Calculated properties

Formula; Symmetry; System; Functional; Incompressibility [GPa]
zinc-blende SiGe; -; -; MACE-MPA-0 (machine-learned potential); 75
Ti4CrWAl2Ga2; P2/m; 2 + 2 superlattice; PET-OMat-S (machine-learned potential); 121
NbNiPd; Pmmm; SL with (m, n) = (1, 1); SevenNet-l3i5 (machine-learned potential); 199
Ta2GaC; R3m; -; PET-MAD-S 1.6 (machine-learned potential); 170
HfLi2AgAuHg; Pm; SL with (m, n) = (1, 1); PET-MAD-S 1.6 (machine-learned potential); 58
Co2InS2; I4/mmm; -; SevenNet-0 (machine-learned potential); 44
NaLiTi2S4; P21/m; SL with (m, n) = (2, 2); SevenNet-l3i5 (machine-learned potential); 59
MgNb2C; R-3m; -; PET-MAD-S 1.6 (machine-learned potential); 149
Ca4Cu3Ag3Ga2; R-3m; SL with (m, n) = (1, 1); PET-OMat-S (machine-learned potential); 57
Pd2Pt2NiCu3; P4/mmm; SL with (m, n) = (2, 2); SevenNet-0 (machine-learned potential); 190
Mo2BC2; Imm2; -; PET-MAD-S 1.6 (machine-learned potential); 298
NbVFe; Pmmn; 2 + 2 superlattice; r2SCAN; 217